First-principles data

(100)-oriented δ-ZnCl2 surface, reaction Zn(PEt3)* + 2 Cl* → Zn vacancy + ZnCl2(PEt3)(g) at a top Zn atom (originally bonded to 4 Cl), in-plane supercell area: 1.82 nm2 by ωB97M-V//r²SCAN+rVV10 (remark: not checked against measurements) => ΔE_des of the etch product 2.64 eV
baddeleyite-type HfO2, Sc_Hf-C_O associate, net charge +1, oxygen site of coordination number 3, defect symmetry C1 by RPBE at r²SCAN's lattice (remark: the ground state's spin is unsure) => d(C–O) at the defect 1.320 angstrom
W_Sc at the Al3Sc(111)//Ti(0001) CSL interface, A = 0.87 nm² per solute, coincidence lattice of 1:4 surface meshes, azimuthal rotation 0°, Ti strained by -1.6% and -1.6% by RPBE (remark: the same calculation in r2SCAN missed its lab check; an idealized interface, with no sites tried inside the Ti; the conductor would break within itself first) => solute-induced change in the work of separation per solute atom in the Rice-Wang model, solute on the Ti side after fracture (negative = embrittling) 3.69 eV
amorphous In-Ga oxide (In:Ga = 1:5), O atom (neighbours Ga at 1.85 Å (which has 4 O), Ga at 1.99 Å (5 O), In at 2.25 Å (6 O)), defect-free, quenched sample 4, 1 eV broadening, energy scale calibrated to ZnO's measured peak by r²SCAN with a full core hole (remark: such values missed their lab check; a learned potential made the glass) => O K-edge onset energy (σ = 0.25 Mb) 531.83 eV, center of mass of the O K-edge XAS spectrum between 528 and 548 eV 538.63 eV, X-ray absorption peak energy Ep (O K edge, 1st of 4 peaks) 533.4 eV, energy of the 2nd of 4 maxima in the oxygen K-edge X-ray absorption spectrum 536.5 eV, O K-edge XANES peak position (peak 3 of 4) 539.6 eV, O K-edge XANES peak energy (peak 4 of 4) 545.8 eV
β-Ga2O3, H_i-Be_Ga associate, q = +1, S = 1/2, 4-fold coordinated Ga site with a mean O–Ga distance of 1.84 Å, approximate C1 symmetry by DD-PBE0 on HSE06 geometries => net spin magnetization summed over all Be sites -0.01 electrons, net spin magnetization summed over all Ga sites -0.02 electrons, net spin magnetization summed over all H sites 0.00 electrons, net spin magnetization summed over all O sites 1.03 electrons
interstitial S in the subsurface of Si-terminated TaSi2(10-12), energetically most favourable site up to 2.15 Å into the slab, at 1.0 S atoms per square nanometre by rev-vdW-DF2 (remark: a host atom moved far off its site; metastable, as a structure with a displaced host atom lies over 1 eV lower) => S vibrational frequency (lowest of three modes, frozen lattice) 218 cm⁻¹, second lowest of the three S normal-mode frequencies in a rigid host 287 cm⁻¹, ν_max(S) (highest of 3 modes, fixed host) 453 cm⁻¹
hcp Ru (11-23)[1-100] symmetric tilt grain boundary containing Ni, 0.83 nm² per solute atom by RPBE (remark: the same calculation in r2SCAN missed its lab check) => minimum segregation energy over all sites, relative to a substitutional site in bulk Ru (negative if bound) -0.36 eV
amorphous phase of GeS2, one CO2 molecule, at the bottleneck of one simulation cell, centered 2.67 Å from the nearest atom of the unperturbed glass, shortest guest–host contact C···S 2.88 Å by r²SCAN+rVV10 (remark: not checked against measurements; a learned potential made the glass) => permeation activation energy EP (maximum along the most favorable pathway through the glass, measured from the free gas) 0.28 eV, diffusion activation energy ED (maximum along the most favourable pathway through the glass, measured from the most stable site) 0.58 eV, ΔZPE (permeation barrier) 0.03 eV
GaN(0001):OH/H2O (3:1 over the surface Ga atoms), reaction O-H* + Ti(NMe2)4 → O-Ti(NMe2)3* + HNMe2 (first ligand exchange), 1.05 nm² simulation cell by RPBE//r²SCAN+rVV10 (remark: r2SCAN+rVV10 missed its lab check on barriers; a higher saddle may lie on the way; other bonds change too; the polar slab has an unscreened field; the saddle covers only a later part of the step; the saddle covers only part of the step; the saddle may be that of another motion) => reverse activation barrier measured from the adsorbed final state 0.04 eV
bare rutile TiO2(110), ligand transfer O* + Hacnac → O-H* + acnac* (acnac = 4-iminopent-2-en-2-olate), which hands acnac to a top Ti atom (originally bonded to 5 O), 1.15 nm² cell by r²SCAN+rVV10 (remark: sensitive to the slab's thickness) => length of the newly formed O-Ti bond in the product 1.93 angstrom, length of the newly formed H-O bond in the product 0.97 angstrom
RuO2/o-ZrO2/RuO2 stack in short circuit ((001)-oriented Pca2_1 film, O-terminated (100) electrodes), 8 cation planes thick, rutile RuO2 strained to fit the film, abrupt single-domain model, polarization counted from cubic fluorite, polarized from bottom to top, with one O moved from the film's outermost layer into the electrode at the top interface, one per 80 Å², neutral cell, planes counted from the interface that the polarization points away from by r²SCAN+rVV10 (remark: not checked against measurements; an electrode reconstructed; the film's middle turned into the tetragonal phase) => local density of states at the Fermi energy in cation plane 1 0.034 per eV per cation, local density of states at the Fermi energy in cation plane 2 0.0017 per eV per cation, local density of states at the Fermi energy in cation plane 3 0.00015 per eV per cation, local density of states at the Fermi energy in cation plane 4 1.6e-05 per eV per cation, local density of states at the Fermi energy in cation plane 5 1.5e-05 per eV per cation, local density of states at the Fermi energy in cation plane 6 0.00016 per eV per cation
H-covered Nb(110) at a coverage of 26.1 H atoms/nm², starting from the clean surface, in-plane supercell area: 0.92 nm2 by r²SCAN+rVV10 (remark: this method missed its lab check on level shifts) => surface work function 4.40 eV, work function change upon surface modification -0.29 eV
cleavage of H2O2* to 2 OH* on Ir(111) at 1.9 EtCp nm⁻² precoverage, periodic surface cell of 1.61 square nanometres by harmonic transition-state theory on optB88-vdW//rev-vdW-DF2 (remark: the same calculation in rev-vdW-DF2 missed its lab check on clean surfaces' barriers) => log₁₀ of the forward rate constant kf (s⁻¹) at 200 °C 12.8, log₁₀ of the forward rate constant kf (s⁻¹) at 300 °C 12.8, log₁₀ of the forward rate constant kf (s⁻¹) at 400 °C 12.9, 300 °C reverse rate constant per site at unit coverages, log10(k/s⁻¹) -9.4
a single Al adatom at an A step (with a square microfacet) of Rh(111) by transition-state theory on PBEsol (remark: the same calculation in r2SCAN+rVV10 missed its lab check on barriers) => k_terrace per path for hopping (T = 25 °C) 2e+09 s⁻¹, k_terrace per path for hopping (T = 100 °C) 9.1e+09 s⁻¹, k_terrace per path for hopping (T = 250 °C) 5.2e+10 s⁻¹, k_terrace per path for hopping (T = 400 °C) 1.4e+11 s⁻¹
wurtzite ZnO alloyed with Li and Sc at 8.33% and 8.33% of the cation sites, respectively, fully relaxed, one Zn40Li4Sc4O48 SQS, uniform switching through the layered hexagonal (P6_3/mmc) structure by r²SCAN+rVV10 => mean anion displacement relative to the cations 1.123 angstrom, path-averaged effective charge of an anion -2.01 e
gaseous SnH3Br, name: bromotrihydridotin by binary-encounter-Bethe (BEB) theory on G0W0 levels//ωB97X-D3(BJ) (remark: this method missed its lab check) => total electron ionization (EI) cross-section maximum 9.78 Å²
ZrSSe over ZrS2 (Se, Zr and S planes from the bottom up) at the AbC AbC/AbC BcA midpoint stacking, stacking listed bottom to top, anions in uppercase, layers strained to a common in-plane lattice constant by r²SCAN+rVV10 (remark: not checked against measurements) => total energy referenced to the AbC AbC stacking order 25.14 meV per unit cell, interlayer spacing d (between the facing atomic planes) 3.203 angstrom, dipole potential step (upper vacuum relative to lower vacuum) 64.3 mV
amorphous SiO2 with 4.1 OH per nm², band of the Si-O stretch of OH bonded to Si (mixed with the motion of the slab's own bonds; the higher in wavenumber of 2 such; 2 modes per cell) at the reacting site after the step O-H* + SiMe2(NMe2)2 → O-SiMe(NMe2)2* + CH4, 1.5 nm² cell by r²SCAN+rVV10 (remark: one small patch, and a learned potential made the glass; the product may have lower forms) => share of the assigned vibration in the band 69 %
zinc blende ZnSe, V_Se-N_Se associate, charge -1, Cs symmetry, atom: the defect's N, with 4 Zn as neighbours by r2SCAN (remark: the structure may be metastable in r2SCAN) => largest wavenumber from the one-atom partial Hessian (rest of the lattice frozen) 568 cm⁻¹, single-atom vibrational frequency along the axis of intermediate stiffness with all other atoms frozen 512 cm⁻¹, ν̃_E (softest axis, all other atoms fixed) 489 cm⁻¹
non-polar orthorhombic (Pbcn) HfO2 with Si on 3.12% of the cation sites and Ti on 3.12% of the cation sites, stress-free, one quasi-random Hf30SiTiO64 cell by HSE06 on r²SCAN+rVV10 geometries (remark: not checked against measurements) => highest occupied energy level vs. that of the polar Pca2_1 polymorph, aligned on the anions -0.23 eV, conduction-band offset relative to the polar Pca21 phase (anion-aligned) 0.30 eV
GaAs (space group F-43m), Ga-site Cr at a perfect 60° dislocation with Ga core, Burgers vector 1/2⟨110⟩, line along ⟨110⟩, glide plane (111), core structure: glide set, with a 5/7 ring and a single period, one defect per 16.0 Å of line by HSE06 on r²SCAN geometries (remark: the same calculation in r2SCAN missed its lab check in Si; includes the potential of a charged line, which depends on the cell) => dislocation binding energy of the defect with charge -1, positive if attractive 0.89 eV
wurtzite Ga0.67Sc0.33N(0001) film sandwiched between two Cu(111) electrodes under short-circuit boundary conditions, 8 cation planes, ordered, zigzag minority-cation chains, fcc Cu matched to film, abrupt, single domain, P-head interface by r²SCAN+rVV10 (remark: not checked against measurements) => N_contacts/A for Ga(film)–Cu(electrode) 16.4 per nm², closest Ga(film)···Cu(electrode) contact 2.47 angstrom, average contact length d_avg from gallium in the film to copper in the electrode 2.68 angstrom, N_contacts/A for Sc(film)–Cu(electrode) 16.4 per nm², closest Sc(film)···Cu(electrode) contact 2.67 angstrom, average contact length d_avg from scandium in the film to copper in the electrode 3.14 angstrom
N2H4 adsorbed on the clean β-Si3N4(0001) surface, undissociated, 0.67 molecules/nm² by r²SCAN+rVV10 (remark: not checked against measurements; the surface is metastable, as it has a lower form) => adsorption energy E_ads (negative = exothermic) -3.06 eV
ZrF4 bulk (space group C2/c), etch reaction ZrF4(s) + PEt3(g) → ZrF4(PEt3)(g) by ωB97M-V//r²SCAN+rVV10 (remark: only r2SCAN+rVV10 has a lab check's verdict) => overall energy of reaction per atom etched 1.68 eV
La,V-codoped polar orthorhombic ZrO2 (Pca2₁) with 3.12% La and 3.12% V on the cation sites, fully relaxed at zero stress, one Zr30LaVO64 special quasirandom structure, uniform switching path that exchanges the polar and spacer layers by r²SCAN+rVV10 (remark: not checked against measurements) => ferroelectric switching barrier 22.8 meV per formula unit, energy offset of the reversed-polarization state from the starting state, without dopant migration -1.1 meV per formula unit, Ps = ΔP/2 along the c axis 47.3 μC/cm2
gaseous RuH2(CO)4, name: tetracarbonyldihydridoruthenium by binary-encounter-Bethe (BEB) theory on G0W0 levels//ωB97X-D3(BJ) (remark: not checked against measurements) => total electron ionization cross section at 10 eV 0.0244 Å², total electron ionization cross section at 12 eV 0.745 Å², total electron ionization cross section at 15 eV 2.13 Å², total electron ionization cross section at 20 eV 5.34 Å², total electron ionization cross section at 30 eV 11.1 Å², total electron ionization cross section at 50 eV 16.2 Å²
Ag_i in amorphous TiO2, charge state +1, averaged over cells by HSE06 on r²SCAN geometries (remark: not checked against measurements; a learned potential made the glass; a lower path may be missing) => ΔE‡ for 10 Å migration from the lowest-energy site 1.73 eV
pristine W(110), C atom (bonded to 3 H and C; one of 3 alike) of intact adsorbed GaEt3, areal coverage of 0.88 per square nanometer by RPBE ΔSCF on r²SCAN+rVV10 geometries (remark: not checked against measurements; at best metastable, as a reacted form is lower) => C 1s CLS (reference: C bonded to 3 H and C in gas-phase Et3Ga, work function φ of the adsorbate-free surface added) -1.03 eV
MoP (space group P-6m2), Sn solute, chemical potentials bounded by the elemental phases or spontaneous vacancy formation, competing compounds not considered by PBEsol on r²SCAN geometries (remark: not checked against measurements) => activation energy for interstitial diffusion at equilibrium under Mo-rich conditions, referenced to the most stable site 9.05 eV, activation energy for interstitial diffusion at equilibrium under P-rich conditions, referenced to the most stable site 7.53 eV
P at the Mo(110)/bilayer graphene coincidence interface, one solute atom per 1.12 nm², matched at 16:22 surface cells, rotated by 6.2°, graphene strained by -0.1% and -2.6% by r²SCAN+rVV10 (remark: not checked against measurements; an idealized interface, with no sites tried inside the graphene) => ΔE_seg^s, bulk Mo substitutional site → Mo fracture surface (negative if segregation is favored) -2.49 eV
wurtzite AlN (space group P63mc), O_N-Ge_Al associate, charge +1, spin 1/2, about Cs symmetry, nucleus: Al with 4 N at 1.87 to 1.90 Å, 6.31 Å from the atom with the most spin, mean of 2 alike by PBEsol on HSE06 geometries (remark: this charge is never the stable one) => ²⁷Al quadrupolar coupling constant 2.00 MHz, site spin magnetisation (Voronoi-cell integration) 0.002 electrons
individual In atom on the (111) surface of Ag, unreacted adsorbed state by PBEsol (remark: the same calculation in r2SCAN+rVV10 missed its lab check) => binding energy relative to the free atom (positive = bound) 2.51 eV